An In atom (bonded to 5 O at 2.09 to 2.27 Å) (the lower in coupling of 2 such) in amorphous indium gallium zinc oxide with an atomic ratio of In:Ga:Zn = 2:2:1 (defect-free, melt-quenched sample 7) was studied in r2SCAN with semicore states (remark: such values missed their lab check, which had only other elements; a learned potential made the glass), where its C_Q (e²qQ/h) of ¹¹⁵In equals 162 MHz.

Cu substituting for Al at the coincidence interface of Al-terminated θ-CuAl2(001) with two sheets of graphene (one antisite defect per 1.08 nm², 3:20 surface-cell match, 15° rotation, graphene strains of 3.5% and -0.4%) was studied in rev-vdW-DF2 (remark: not checked against measurements; an idealized interface, with no sites tried inside the graphene), where its solute segregation energy to the energetically preferred site from a substitutional site in bulk CuAl₂ (negative if bound) equals -0.15 eV.

the reaction RhCl(PF3)2(g) + 1/4 CH3OH(g) + 1/8 O2(g) → Rh(s) + 2 PF3(g) + 1/4 CO2(g) + HCl(g) was studied in CCSD(T) with measured sublimation enthalpies, where its 298 K reaction enthalpy equals -0.80 eV.

An O atom (bonded to 2 In and 1 Ga at 1.83 to 2.11 Å) in amorphous InGaO_x (In/Ga = 2/1) (defect-free, melt-quenched sample 2) was studied in HSE06 on r2SCAN geometries (remark: such values missed their lab check; a learned potential made the glass), where its electric quadrupole coupling constant C_Q of the O-17 nucleus equals 4.73 MHz.

the reaction Mo(CH2CHCHCH2)* + O* → Mo(CH2CHCCH2)* + OH* on Mo(110) was studied in optB88-vdW//rev-vdW-DF2 (remark: the same calculation in rev-vdW-DF2 missed its lab check), where its transition-state energy relative to the separately adsorbed reactants equals 1.81 eV.

Within DLPNO-CCSD(T)/CBS//B3LYP-D4 plus ωB97M-V/SMD solvation, the aqueous cleavage of the Ge-Ge bond of GeH3-GeH3 (a cluster model of germanium) by HF (3 further explicit waters, etchant at 1 mol/L, direct path with no adduct) (remark: this method missed its lab check; ωB97M-V's barriers for Ge and SiGe are far above those from measured etch rates) is found to have a Gibbs energy of activation at 25 °C taken as the largest increase from the reactants or any preceding minimum of 171.9 kJ mol⁻¹ and a decadic logarithm of the Eyring–Polanyi rate per bond in s⁻¹ at 25 °C with etchant at 1 mol dm⁻³ of -17.3.

the gas-phase reaction Zn(NHMe)2 → ZnH(NHMe) + HN=CH2 was studied in ωB97M(2)//PBE0-D3(BJ) (remark: not checked against measurements), where its ΔH_rxn at 298 K equals 110.7 kJ mol⁻¹.

An In atom (bonded to 4 O and 1 H; to 5 O without the defect; 1.81 Å from the defect) at an O vacancy holding one H (charge -1; as H on metal; the missing O was bonded to 1 In and 2 Zn; nearest metals Zn at 1.9 Å, In at 2.4 Å, Zn at 2.8 Å, Ga at 3.2 Å and Ga at 3.4 Å) in a-InGaZnO₄ at a low density of 5.24 g/cm³ was studied in r2SCAN (remark: such values missed their lab check, which had only other elements; a learned potential made the glass; metals trap two of the electrons, and in HSE06 such forms are almost never as stable as charge +1), where its C_Q (e²qQ/h) of ¹¹⁵In equals 367 MHz and its electric field gradient asymmetry parameter equals 0.78.

Within rev-vdW-DF2, atomic I adsorbed on Ni/Si-terminated NiSi(010) (axes b < a < c) (remark: this method missed its lab check on binding energies) is found to have a harmonic Gibbs free energy of adsorption at 10 Pa and 200 °C of -1.72 eV, a harmonic Gibbs free energy of adsorption at 10 Pa and 300 °C of -1.52 eV and a harmonic Gibbs free energy of adsorption at 10 Pa and 400 °C of -1.32 eV.

A C atom (bonded to 2 H, C and S) of intact adsorbed EtSH on pristine TiN(100) (surface coverage 0.86 nm⁻²) was studied in r2SCAN ΔSCF on r2SCAN+rVV10 geometries (remark: not checked against measurements; the hole is probably overscreened in this small cell), where its core-level C 1s binding-energy shift (relative to C bonded to 2 H, C and S in gaseous EtSH, after adding the adsorbate-free surface's work function) equals -2.28 eV and its final-state (screening) part of the C 1s shift (relative to C bonded to 2 H, C and S in gaseous EtSH, after adding the adsorbate-free surface's work function) equals -2.74 eV.

Within CCSD(T)//ωB97X-D3(BJ), gaseous VO2 (name: vanadium dioxide) (remark: not checked against measurements; not a one-electron transition, so may not be a spectrum's first strong band) is found to have an EA_vert of 1.79 eV and a VDE (anion) of 1.99 eV.

Within r2SCAN, CoSi2 (space group Fm-3m) (remark: not checked against measurements) is found to have an E_f(Schottky) per formula unit, defects at infinite separation of 5.63 eV, an E_f of an antisite pair at infinite separation of 2.84 eV, an E_f(V_Co + Co_i) at infinite separation of 1.44 eV and an E_f(V_Si + Si_i) at infinite separation of 4.78 eV.

Within ωB97M-V without VV10//ωB97X-D3(BJ), gaseous VBr2 (name: vanadium dibromide) is found to have a total dipole moment of 0.00 D.

Within r2SCAN+rVV10, monoclinic (P21/c) HfO2 with Ta on 3.12% of the cation sites and N on 1.56% of the anion sites (stress-free, one quasi-random Hf31TaO63N cell) (remark: not checked against measurements) is found to have an E − E_Pca2_1 of -48.2 meV per formula unit.

Within scalar-relativistic r2SCAN, an isolated pair of neutral Ge and Ag atoms (lowest electronic state found, positive if the Ag end is positive) is found to have a μ at 1.3 Å separation of 0.00 D, a μ at 1.4 Å separation of 0.36 D, a μ at 1.5 Å separation of 0.71 D, a μ at 1.6 Å separation of 0.22 D, a μ at 1.8 Å separation of 0.69 D and a μ at 2 Å separation of 0.95 D.

RhZn (space group Pm3̄m) ((001)-oriented single crystal, current direction [100], completely diffuse boundary scattering at the surfaces) was studied in r2SCAN + a Boltzmann size-effect model (remark: not checked against measurements; its bulk resistivity comes from a calculation that missed its lab check), where its ρ_film (5 nm, 295 K) equals 13.0 μΩ-cm, its ρ_film (10 nm, 295 K) equals 9.01 μΩ-cm and its ρ_film (20 nm, 295 K) equals 6.75 μΩ-cm.